Simulation summary

Calculations on NaMnCr3S6 (space group C2) with HSE06 hybrid DFT yield a calculated least direct gap of 1.94 eV and a density of 3.56 g/cm³. With r2SCAN meta-GGA, we obtain for Lu3Co4B14 (space group Cmmm) a density of 8.26 g/cm³, an energy above competing phases of 52 meV/atom, a cohesive energy of 6.16 eV/atom and a states at Fermi level of 0.27 per eV per atom. Calculations on trigonal mercury difluoride (space group #164) with r2SCAN+D4 yield an energy of formation of -1.54 eV per atom. Measurements on HgF2 (Fm-3m) find a formation enthalpy of -405 kJ/mol (298 K). Calculations on TcCl4 (space group Fdd2) with r2SCAN+rVV10 yield a density of 3.50 g/cm³, an energy above competing phases of 32 meV/atom and a cohesive energy of 3.39 eV/atom. In the lab, TcCl4 (Pbca) shows a density of 3.3 g/cm³. Calculations on the (001) surface plane of orthorhombic IrNiNb (space group #44) (spin-paired calculation) with r2SCAN meta-GGA yield a surface energy of 2.62 J/m². With HSE06 hybrid DFT, we obtain for cubic AuCa$_{2}$Sb (space group #225) a calculated band gap of 0.36 eV. Calculations on Au3RhCl6 (space group C2/m) with HSE06 hybrid DFT yield a calculated least direct gap of 2.44 eV. Calculations on monoclinic cobalt(IV) fluoride (space group #14) with r2SCAN meta-GGA yield a largest atomic moment of 2.16 μB, a magnetisation of 0.57 T and a lead of parallel spins over the best other order of 0.0 meV per magnetic atom.